Calculated properties

With MACE-MPA-0 (machine-learned potential), we obtain for tetragonal LiBa2CuO4 [P4/mmm] (remark: without LO-TO splitting) a highest zone-center phonon frequency of 481 cm⁻¹.
With LAK, we obtain for trigonal GeSb4Se7 [P-3m1] a calculated band gap of 0.4 eV.
Calculations on triclinic C10H6Cl2AgI4N2 [P-1] (cell parameters taken from C10H6Cl2CuI4N2) with r²SCAN+D3(BJ) yield a mean distance to the nearest neighbour of 1.462 Å and a mean distance from the Ag site to its 2 nearest neighbours of 2.149 Å.
Calculations on monoclinic LaAlTiO5 [C2/c] (ε_biax = -1.5% in the (001) plane) with DFT-r2SCAN yield a volume of 12 Å³ per atom.